DFT results

Crystal, Symmetry, Case, Functional, Remark, "Equilibrium Ea for Ru-vacancy-assisted diffusion from the ground-state site, Ru-rich [eV]", "Equilibrium Ea for Ru-vacancy-assisted diffusion from the ground-state site, Al-rich [eV]"
ruthenium aluminide, Pm-3m, "solute Ir atoms, rich limits set by the pure elements or spontaneous vacancies, ignoring other compounds", RPBE on r²SCAN geometries, the same calculation in r2SCAN missed its lab check, 3.98, 2.72
Ru2Al3, I4/mmm, "dissolved Ca, rich limits set by the pure elements or spontaneous vacancies, ignoring other compounds", r2SCAN, this method missed its lab check, 6.88, 3.05